Relaxed structures from a DFT study of these cases:
- an O vacancy with added 2 H near the interface of amorphous ZrO2 on amorphous Al2O3
- an O vacancy near the interface of amorphous ZrO2 on amorphous Al2O3

They can include metastable forms and reference structures, such as a clean host or a free molecule. Learned potentials proposed many of the starting structures, and made any amorphous part.

A periodic cell (Al52H2O157Zr40, charge +4), relaxed in r2SCAN:
251
Lattice="11 0 0 0 11 0 0 0 23.5601" pbc="T T T"
O 0.7 4.497 0.134
Al 3.272 7.123 0.081
Zr 0.016 6.54 0.155
Zr 4.602 2.248 0.418
Zr 1.098 9.449 0.368
O 9.604 3.089 0.519
O 3.724 5.398 0.538
O 7.068 7.231 0.495
O 2.304 0.131 0.578
Zr 8.112 1.808 0.823
O 10.085 8.271 1.046
Zr 4.453 9.978 1.028
Zr 8.033 8.871 1.064
O 1.659 7.534 1.272
O 4.365 7.765 1.411
O 8.555 10.931 1.438
O 7.436 4.957 1.569
O 0.848 1.926 1.667
O 6.294 9.79 1.754
Zr 5.341 5.766 1.859
O 4.346 1.063 1.987
O 4.989 3.661 1.996
O 10.206 5.853 2.112
Zr 0.004 3.779 2.152
O 0.763 9.778 2.396
O 6.973 1.644 2.621
O 3.34 9.861 2.715
Zr 2.063 0.564 2.766
O 1.627 4.335 3.034
Zr 10.644 8.027 3.045
O 8.503 8.93 3.122
Zr 2.985 7.92 3.227
Zr 8.303 5.329 3.353
O 3.951 6.134 3.37
O 6.669 6.694 3.359
Zr 7.411 10.78 3.371
Zr 5.154 2.369 3.585
O 9.484 3.569 3.565
O 1.266 7.043 3.907
O 3.304 1.528 4.138
O 6.948 3.955 4.23
O 8.991 0.686 4.301
O 9.388 6.936 4.402
O 0.944 0.728 4.457
O 6.105 9.625 4.508
Zr 2.638 5.004 4.587
O 4.377 3.897 4.683
Zr 7.455 7.931 4.875
Zr 8.338 2.511 5.03
O 10.916 8.936 4.959
O 6.4 1.524 5.197
O 3.45 8.408 5.151
Zr 10.408 10.825 5.547
O 1.78 3.384 5.603
O 7.497 6.005 5.743
O 8.584 9.497 5.726
Zr 2.315 1.404 5.965
Zr 5.793 4.772 5.955
Zr 10.836 7.125 6.091
O 1.531 5.901 6.152
Zr 4.761 9.451 6.185
O 10.068 1.998 6.297
O 10.131 5.154 6.295
O 4.112 0.422 6.416
O 4.111 5.929 6.374
O 7.684 3.449 6.734
O 6.48 8.332 6.679
O 1.262 10.853 6.763
O 4.847 3.313 7.198
Zr 0.692 4.08 7.164
Zr 5.787 1.472 7.36
O 1.073 8.087 7.447
O 7.794 0.788 7.547
Zr 8.462 5.223 7.562
Zr 2.834 6.889 7.618
Zr 7.813 9.675 7.615
O 9.912 10.468 7.623
O 9.377 7.29 7.733
O 1.634 2.324 7.912
O 6.399 5.376 7.952
O 3.765 8.719 8.004
O 5.836 10.389 7.989
Zr 9.523 1.617 8.251
O 10.003 3.72 8.447
Zr 0.733 9.871 8.446
O 1.498 5.412 8.529
Zr 5.123 4.288 9.016
O 4.158 1.126 9.091
O 6.267 2.493 9.139
O 3.994 6.076 9.329
O 10.997 0.775 9.532
Zr 4.315 10.104 9.507
O 8.576 5.547 9.603
O 8.349 9.244 9.555
O 2.216 10.543 9.685
Zr 2.173 1.78 9.818
O 3.26 3.647 9.823
Zr 9.447 7.407 9.919
O 8.906 2.163 10.14
O 0.009 8.748 10.079
O 2.199 7.408 10.296
O 5.754 8.445 10.323
Zr 2.083 5.263 10.44
O 0.843 3.613 10.63
Zr 9.621 4.024 10.61
O 5.79 10.917 10.832
Zr 5.425 1.855 10.851
Zr 4.186 7.357 10.936
O 5.674 4.081 11.052
O 10.691 6.044 11.079
Zr 7.264 9.589 11.254
O 3.536 9.22 11.387
Zr 10.152 0.833 11.46
O 3.583 1.623 11.487
O 8.306 7.686 11.629
Zr 1.466 8.977 11.619
O 1.221 1.364 11.81
O 8.192 0.347 11.97
H 6.193 6.682 12.03
O 8.345 4.459 12.208
O 3.315 5.954 12.169
O 10.167 2.711 12.278
Al 0.88 3.119 12.388
Al 6.689 4.01 12.426
O 10.859 10.066 12.359
H 5.751 6.457 12.611
O 6.409 2.256 12.839
Al 10.89 6.252 12.848
Al 2.687 1.185 12.949
O 1.195 7.464 13.028
O 0.774 4.764 13.167
O 7.118 9.108 13.268
Al 7.915 7.48 13.353
O 2.068 10.448 13.432
Al 8.134 1.362 13.512
O 2.206 2.852 13.573
O 9.296 6.344 13.749
O 4.22 0.643 13.832
Al 2.83 6.608 13.798
O 9.796 0.754 13.9
O 6.691 4.718 14.026
O 3.619 8.221 14.102
Al 0.287 10.682 14.093
Al 8.502 4.624 14.192
Al 5.567 1.605 14.35
Al 3.562 10.017 14.431
O 8.625 2.857 14.454
O 4.477 5.952 14.601
O 6.979 0.564 14.656
Al 1.555 4.075 14.835
O 6.886 7.271 14.91
Al 6.875 9.818 14.881
O 0.836 1.194 15.107
Al 10.209 2.14 15.107
O 2.027 5.817 15.23
Al 4.968 7.605 15.191
Al 5.462 4.7 15.291
O 5.222 9.509 15.444
O 10.791 9.645 15.428
O 5.222 2.917 15.489
O 10.822 3.875 15.45
O 8.216 9.225 15.862
O 8.454 5.22 15.991
O 3.027 10.744 15.969
Al 2.18 1.315 16.232
O 2.379 3.171 16.177
Al 8.208 7.377 16.197
O 9.972 7.11 16.45
O 9.626 1.249 16.522
Al 10.247 5.213 16.612
Al 9.347 10.447 16.569
Al 0.066 8.477 16.722
O 4.356 7.4 16.845
Al 2.282 6.265 16.975
O 5.867 4.911 17.057
Al 4.362 10.309 17.162
O 5.224 0.806 17.271
Al 5.487 2.474 17.265
O 1.645 7.93 17.34
O 7.234 2.855 17.511
Al 7.642 4.637 17.495
O 0.73 5.515 17.524
O 7.344 7.196 17.728
Al 8.484 1.661 17.765
O 10.348 9.711 17.845
O 8.004 10.984 17.812
O 2.479 1.535 17.946
Al 2.544 3.398 17.956
O 3.198 5.191 18.049
Al 5.604 7.671 18.042
O 9.59 4.38 18.124
O 5.568 9.406 18.22
O 3.005 10.076 18.413
O 4.392 3.172 18.563
Al 4.897 4.997 18.628
Al 2.14 8.654 18.888
Al 6.956 10.208 18.953
O 1.161 3.562 19.115
Al 0.143 5.088 19.23
O 7.64 5.109 19.236
O 9.107 2.065 19.332
O 5.304 6.593 19.372
Al 10.682 10.385 19.448
Al 2.653 0.516 19.462
Al 8.03 6.958 19.483
O 0.833 0.659 19.726
O 9.768 6.805 19.661
O 7.717 8.826 19.742
Al 8.827 3.826 19.8
O 0.69 8.998 19.851
O 1.152 6.261 20.147
O 3.071 7.925 20.157
O 6.695 0.435 20.268
Al 0.939 2.336 20.393
O 5.361 4.429 20.423
O 2.712 2.027 20.462
Al 3.977 3.217 20.565
Al 0.023 7.555 20.61
O 9.437 10.802 20.593
Al 8.25 1.287 20.74
O 10.289 4.219 20.733
O 3.713 10.657 20.76
Al 2.704 6.316 21.005
O 7.852 3.061 21.095
Al 5.695 6.073 21.192
O 7.262 6.926 21.185
O 2.995 4.533 21.329
Al 5.274 0.291 21.436
Al 7.236 8.665 21.438
Al 3.952 8.866 21.398
O 5.053 2.217 21.574
O 5.649 9.37 21.654
Al 6.364 3.453 21.853
O 4.312 6.958 21.947
O 0.406 2.388 22.101
O 0.053 8.068 22.309
Al 9.493 10.625 22.346
O 8.414 0.997 22.511
Al 10.32 3.84 22.557
O 6.33 5.058 22.606
O 1.931 6.341 22.648
O 8.381 9.28 22.616
O 9.389 5.489 22.925
O 3.09 8.921 23.037
Al 2.465 4.537 23.104
O 0.028 10.953 23.097
O 5.071 0.342 23.209
O 2.727 2.761 23.415
Al 1.24 1.514 23.491
O 6.551 2.694 23.509
Al 7.72 5.689 23.499

A periodic cell (Al52H2O157Zr40, charge +2), relaxed in r2SCAN:
251
Lattice="11 0 0 0 11 0 0 0 23.5601" pbc="T T T"
O 0.683 4.504 0.133
Zr 10.992 6.554 0.148
Al 3.263 7.129 0.099
Zr 4.606 2.231 0.423
Zr 1.096 9.462 0.372
O 9.592 3.082 0.513
O 7.043 7.253 0.487
O 2.296 0.143 0.577
O 3.705 5.403 0.565
Zr 8.118 1.77 0.827
O 10.063 8.288 1.025
Zr 8.003 8.911 1.063
Zr 4.462 9.974 1.066
O 1.623 7.546 1.304
O 4.348 7.763 1.44
O 8.581 10.918 1.426
O 7.413 4.987 1.571
O 0.834 1.936 1.658
O 6.292 9.811 1.784
Zr 5.331 5.778 1.878
O 4.333 1.047 1.996
O 4.983 3.652 2.013
Zr 10.995 3.798 2.146
O 10.189 5.859 2.1
O 0.726 9.82 2.38
O 6.96 1.6 2.611
O 3.301 9.849 2.736
Zr 2.067 0.592 2.759
Zr 10.604 8.079 3.023
O 1.61 4.315 3.071
O 8.493 8.92 3.116
Zr 2.944 7.911 3.271
Zr 8.29 5.336 3.357
O 3.92 6.127 3.385
O 6.644 6.689 3.386
Zr 7.426 10.761 3.478
Zr 5.189 2.363 3.583
O 9.491 3.601 3.565
O 1.189 7.076 3.97
O 3.29 1.595 4.109
O 9.086 0.752 4.169
O 6.946 3.926 4.221
O 9.38 6.947 4.391
O 0.982 0.758 4.471
O 6.031 9.528 4.456
Zr 2.685 4.938 4.599
O 4.417 3.87 4.734
Zr 7.456 7.922 4.878
O 10.868 8.992 4.941
Zr 8.351 2.506 5.006
O 6.5 1.425 5.167
O 3.405 8.354 5.196
Zr 10.399 10.857 5.502
O 8.418 9.731 5.621
O 1.801 3.377 5.666
O 7.509 5.98 5.751
Zr 2.363 1.407 5.965
Zr 5.827 4.736 6.012
Zr 10.991 7.143 5.95
Zr 4.783 9.435 6.134
O 1.642 5.89 6.152
O 4.19 0.407 6.254
O 10.018 1.965 6.284
O 10.203 5.224 6.322
O 4.194 5.917 6.444
O 7.7 3.453 6.725
O 6.516 8.314 6.678
O 1.331 10.86 6.762
O 4.862 3.252 7.244
Zr 0.726 4.134 7.219
Zr 5.762 1.412 7.42
O 1.08 8.077 7.436
Zr 8.475 5.233 7.532
Zr 2.899 6.899 7.642
Zr 7.832 9.696 7.572
O 9.937 10.456 7.56
O 7.788 0.807 7.702
O 9.339 7.402 7.659
O 1.516 2.325 7.946
O 5.826 10.353 7.941
O 6.422 5.272 8.034
O 3.753 8.744 7.995
Zr 9.563 1.624 8.263
O 9.989 3.75 8.427
Zr 0.766 9.899 8.414
O 1.519 5.488 8.552
O 3.929 1.007 8.794
Zr 5.104 4.196 9.094
O 6.133 2.367 9.294
O 4.053 6.069 9.402
Zr 4.277 10.111 9.498
O 10.947 0.717 9.558
O 8.62 5.625 9.564
O 8.43 9.329 9.552
Zr 9.588 7.482 9.709
Zr 2.261 1.803 9.772
O 3.202 3.672 9.832
O 2.178 10.469 9.813
O 0.088 8.745 10.046
O 8.937 2.214 10.153
O 2.293 7.455 10.334
O 5.829 8.462 10.271
Zr 2.079 5.35 10.492
O 0.797 3.72 10.615
Zr 9.622 4.095 10.616
O 5.812 10.954 10.652
O 10.698 6.116 11.047
Zr 4.333 7.338 11.021
O 5.687 4.045 11.139
H 7.567 7.004 11.089
Zr 5.784 1.882 11.218
Zr 7.25 9.672 11.171
O 3.833 1.6 11.448
O 8.26 7.626 11.424
O 3.659 9.209 11.443
Zr 10.126 0.924 11.493
Zr 1.542 9.04 11.58
O 1.329 1.461 11.729
O 8.009 0.552 11.959
O 8.273 4.482 12.158
Al 6.564 5.095 12.216
O 3.309 5.945 12.197
O 10.215 2.775 12.315
Al 0.928 3.186 12.349
O 10.857 10.133 12.284
Al 10.839 6.308 12.831
Al 2.799 1.251 12.887
O 1.161 7.504 13.011
O 0.783 4.831 13.142
Al 7.604 7.307 13.217
O 7.191 9.075 13.156
O 6.362 2.192 13.262
O 2.069 10.481 13.341
O 2.252 2.905 13.534
Al 8.054 1.324 13.64
H 6.444 3.145 13.571
O 9.181 6.363 13.669
O 9.771 0.751 13.847
Al 2.755 6.6 13.798
O 4.217 0.619 13.887
O 6.62 4.62 13.986
Al 0.286 10.689 14.049
Al 8.451 4.577 14.112
O 3.534 8.2 14.123
Al 3.502 9.996 14.387
O 8.614 2.841 14.481
O 4.417 5.943 14.661
O 7.039 0.375 14.766
Al 1.552 4.07 14.828
Al 5.484 1.302 14.901
O 6.79 7.368 14.929
Al 6.901 9.606 14.851
O 0.828 1.202 15.048
Al 10.216 2.143 15.071
O 1.977 5.81 15.247
Al 4.886 7.596 15.211
Al 5.421 4.702 15.309
O 10.814 3.872 15.406
O 5.186 9.491 15.377
O 10.8 9.649 15.387
O 5.184 2.964 15.538
O 8.404 5.242 15.936
O 8.249 9.158 15.885
O 2.929 10.665 15.933
Al 8.221 7.315 16.148
Al 2.148 1.275 16.223
O 2.336 3.142 16.174
O 9.995 7.075 16.394
O 9.629 1.241 16.489
Al 9.322 10.437 16.548
Al 10.228 5.184 16.589
Al 0.059 8.467 16.681
O 5.182 0.844 16.754
O 4.361 7.474 16.89
Al 2.205 6.217 17
O 5.867 4.925 17.07
Al 4.327 10.271 17.074
Al 5.459 2.505 17.269
O 1.626 7.903 17.331
O 7.209 2.829 17.518
Al 7.649 4.639 17.498
O 0.686 5.468 17.54
O 7.362 7.187 17.709
O 8.011 0.003 17.815
Al 8.512 1.68 17.751
O 10.348 9.709 17.812
O 2.505 1.492 17.925
Al 2.521 3.347 17.957
O 9.523 4.326 18.049
O 3.192 5.161 18.041
Al 5.643 7.722 18.046
O 5.61 9.493 18.151
O 3.041 10.058 18.391
O 4.398 3.134 18.566
Al 4.899 5.015 18.635
Al 2.161 8.648 18.86
Al 7.003 10.197 18.966
O 1.14 3.521 19.118
Al 0.135 5.039 19.23
O 7.593 5.096 19.244
O 9.105 2.06 19.333
O 5.317 6.628 19.371
Al 10.687 10.364 19.426
Al 2.664 0.48 19.461
Al 8.006 6.907 19.479
O 9.746 6.801 19.642
O 0.842 0.622 19.739
O 7.671 8.783 19.747
Al 8.786 3.83 19.779
O 0.689 8.971 19.813
O 1.131 6.224 20.157
O 3.045 7.911 20.168
O 6.674 0.43 20.259
Al 0.969 2.298 20.389
O 5.298 4.444 20.422
O 2.726 1.996 20.458
Al 3.944 3.216 20.594
Al 0.011 7.537 20.58
O 9.417 10.771 20.558
Al 8.238 1.284 20.728
O 10.236 4.233 20.722
O 3.716 10.625 20.776
Al 2.678 6.308 21.023
O 7.814 3.047 21.073
Al 5.677 6.07 21.188
O 7.263 6.896 21.212
Al 5.25 0.268 21.45
O 2.952 4.521 21.36
Al 3.936 8.867 21.401
Al 7.22 8.632 21.455
O 5.039 2.219 21.596
O 5.644 9.347 21.683
Al 6.351 3.442 21.867
O 4.295 6.948 21.956
O 0.407 2.402 22.089
O 0.033 8.06 22.282
Al 9.495 10.608 22.316
O 8.429 0.992 22.491
Al 10.301 3.842 22.545
O 6.304 5.047 22.609
O 8.373 9.278 22.605
O 1.919 6.355 22.671
O 9.367 5.49 22.931
Al 2.452 4.54 23.126
O 3.082 8.915 23.058
O 0.033 10.95 23.061
O 5.073 0.331 23.228
O 2.726 2.765 23.437
Al 1.234 1.523 23.483
O 6.554 2.679 23.52
Al 7.692 5.712 23.487

A periodic cell (Al52H2O157Zr40, charge +3, net moment 1 μB), relaxed in r2SCAN:
251
Lattice="11 0 0 0 11 0 0 0 23.5601" pbc="T T T"
O 0.71 4.511 0.12
Zr 0.014 6.542 0.192
Zr 1.13 9.474 0.318
Zr 4.615 2.232 0.432
O 2.33 0.144 0.517
O 9.608 3.084 0.526
O 3.827 5.376 0.528
O 6.957 7.197 0.494
Zr 8.115 1.785 0.816
O 9.899 8.173 1.02
Zr 7.935 8.855 1.059
Zr 4.43 9.995 1.055
O 8.519 10.907 1.407
O 1.39 7.635 1.458
O 4.324 7.746 1.454
O 0.847 1.919 1.633
O 7.449 4.959 1.57
O 6.236 9.776 1.804
Zr 5.404 5.746 1.904
O 4.316 1.033 1.998
O 5.004 3.633 2.026
Zr -0.001 3.77 2.15
O 10.199 5.755 2.095
O 0.605 9.955 2.266
O 6.957 1.617 2.597
O 3.208 9.818 2.695
Zr 2.034 0.591 2.751
Zr 10.662 8.166 2.936
O 1.677 4.286 2.987
O 8.487 8.96 3.112
Zr 8.362 5.351 3.349
Zr 2.986 7.873 3.264
O 3.972 6.104 3.398
O 6.707 6.7 3.362
Zr 7.429 10.773 3.395
Zr 5.185 2.338 3.595
O 9.541 3.589 3.622
O 1.223 7.035 3.96
O 3.313 1.539 4.138
O 6.997 3.945 4.21
O 9.027 0.711 4.271
O 9.459 6.982 4.338
O 0.964 0.758 4.463
Zr 2.707 4.873 4.543
O 6.097 9.616 4.504
O 4.447 3.864 4.72
O 0.004 9.046 4.838
Zr 7.51 7.943 4.881
Zr 8.379 2.522 5.047
O 6.456 1.515 5.205
O 3.458 8.352 5.175
Zr 10.417 10.827 5.533
O 1.746 3.351 5.603
O 7.579 6.014 5.722
O 8.581 9.545 5.718
Zr 0.132 7.148 5.78
Zr 2.344 1.399 5.97
Zr 5.905 4.744 5.958
O 1.715 5.844 6.109
Zr 4.811 9.451 6.144
O 10.092 2.011 6.301
O 4.162 0.418 6.402
O 10.247 5.393 6.445
O 4.254 5.901 6.486
O 7.747 3.526 6.725
O 6.488 8.309 6.675
O 1.331 10.841 6.771
O 4.913 3.27 7.179
Zr 0.74 4.116 7.195
Zr 5.848 1.424 7.354
O 1.055 8.037 7.391
O 7.848 0.78 7.568
Zr 8.498 5.335 7.584
Zr 2.925 6.872 7.596
Zr 7.905 9.583 7.63
O 9.979 10.457 7.609
O 1.668 2.342 7.932
O 8.975 7.537 7.917
O 6.446 5.38 7.997
O 3.742 8.738 7.971
O 5.872 10.354 7.981
Zr 9.571 1.608 8.252
O 10.05 3.729 8.434
Zr 0.776 9.835 8.423
O 1.577 5.451 8.532
Zr 5.097 4.28 8.966
O 4.148 1.096 9.106
O 6.269 2.469 9.145
H 6.146 7.793 9.289
O 4.056 6.116 9.401
O 0.056 0.775 9.541
Zr 4.305 10.079 9.467
O 8.651 5.567 9.617
O 8.467 9.489 9.655
Zr 2.198 1.788 9.84
O 3.246 3.654 9.816
O 2.232 10.47 9.774
Zr 9.463 7.485 9.938
O 5.833 8.331 10.033
O 8.961 2.167 10.141
O 0.099 8.733 10.074
O 2.268 7.402 10.44
Zr 2.083 5.289 10.47
O 0.852 3.635 10.647
Zr 9.668 4.053 10.596
Zr 5.472 1.829 10.847
O 5.787 10.85 10.801
O 5.628 4.109 10.981
O 10.73 6.061 11.082
Zr 4.272 7.261 11.107
Zr 7.366 9.707 11.295
O 3.745 9.151 11.403
Zr 10.176 0.872 11.464
O 3.64 1.641 11.524
O 8.292 7.749 11.553
Zr 1.533 9.008 11.612
O 1.251 1.402 11.827
O 8.163 0.433 12
O 8.387 4.493 12.18
O 3.289 5.875 12.238
O 10.182 2.726 12.306
Al 6.68 4.355 12.289
O 10.867 10.085 12.331
Al 0.886 3.158 12.41
O 6.538 2.414 12.74
Al 10.842 6.29 12.863
Al 2.72 1.239 12.989
O 1.178 7.487 13.055
O 0.73 4.793 13.2
Al 7.64 7.307 13.184
O 7.081 9.068 13.218
O 2.083 10.437 13.376
H 5.927 2.566 13.481
Al 8.08 1.396 13.572
O 2.221 2.909 13.579
O 9.194 6.362 13.715
Al 2.764 6.579 13.843
O 4.196 0.659 13.928
O 9.758 0.747 13.912
O 6.677 4.753 14.002
O 3.598 8.184 14.117
Al 0.266 10.676 14.072
Al 8.491 4.623 14.183
Al 3.514 9.98 14.416
O 8.609 2.866 14.492
O 6.957 0.495 14.659
O 4.398 5.904 14.704
Al 6.9 9.696 14.845
Al 1.531 4.067 14.864
O 6.795 7.338 14.935
O 0.844 1.193 15.048
Al 10.205 2.138 15.096
Al 5.358 1.096 15.156
Al 4.942 7.563 15.199
Al 5.449 4.659 15.272
O 1.95 5.81 15.277
O 5.292 2.876 15.444
O 5.198 9.6 15.4
O 10.803 9.652 15.429
O 10.806 3.861 15.468
O 8.229 9.206 15.875
O 8.409 5.242 15.98
O 2.95 10.678 15.968
Al 8.213 7.338 16.137
O 2.356 3.139 16.196
Al 2.122 1.272 16.26
O 9.979 7.09 16.415
O 9.666 1.246 16.53
Al 10.213 5.187 16.633
Al 9.343 10.445 16.563
Al 0.052 8.465 16.716
O 5.147 0.869 16.924
O 4.411 7.531 16.872
Al 2.165 6.213 17.022
O 5.834 4.812 17.069
Al 4.294 10.244 17.159
Al 5.489 2.594 17.283
O 1.628 7.909 17.352
Al 7.652 4.639 17.528
O 7.239 2.828 17.563
O 0.656 5.497 17.588
O 7.366 7.175 17.704
O 8.004 0.019 17.804
Al 8.546 1.686 17.782
O 10.336 9.702 17.845
O 2.45 1.489 17.957
Al 2.507 3.343 17.984
O 9.513 4.319 18.083
O 3.168 5.186 18.055
Al 5.666 7.735 18.054
O 5.602 9.5 18.199
O 3.005 10.055 18.435
O 4.359 3.143 18.562
Al 4.861 5.016 18.639
Al 2.135 8.64 18.895
Al 7.01 10.218 18.969
O 1.128 3.543 19.138
Al 0.119 5.061 19.278
O 7.592 5.108 19.267
O 9.158 2.043 19.361
O 5.319 6.621 19.351
Al 2.637 0.492 19.495
Al 8.034 6.917 19.473
Al 10.672 10.36 19.458
O 9.77 6.789 19.656
O 7.697 8.795 19.716
O 0.823 0.618 19.779
Al 8.787 3.821 19.79
O 0.674 8.966 19.849
O 1.12 6.221 20.24
O 3.04 7.91 20.191
O 6.684 0.44 20.264
Al 0.935 2.308 20.394
O 5.278 4.437 20.405
O 2.698 2.013 20.477
Al 3.92 3.225 20.616
Al 0.003 7.542 20.632
O 9.399 10.746 20.585
Al 8.254 1.274 20.735
O 10.227 4.228 20.742
O 3.712 10.65 20.792
O 7.796 3.022 21.044
Al 5.735 6.052 21.141
Al 2.681 6.314 21.057
O 7.287 6.923 21.189
O 2.948 4.54 21.388
Al 7.228 8.654 21.421
Al 3.952 8.901 21.373
Al 5.261 0.286 21.451
O 5.025 2.22 21.6
O 5.654 9.364 21.643
Al 6.35 3.428 21.852
O 4.368 6.943 21.917
O 0.403 2.404 22.1
O 0.069 8.075 22.329
Al 9.476 10.598 22.349
O 8.437 1.002 22.498
Al 10.319 3.852 22.56
O 6.364 5.037 22.551
O 8.339 9.274 22.619
O 2.006 6.407 22.765
O 9.386 5.497 22.936
O 0.033 10.942 23.049
O 3.144 8.891 23.056
O 5.111 0.333 23.234
Al 2.486 4.549 23.16
O 2.743 2.773 23.446
Al 1.256 1.526 23.463
O 6.557 2.69 23.511
Al 7.71 5.693 23.486
Al 3.503 7.093 23.546
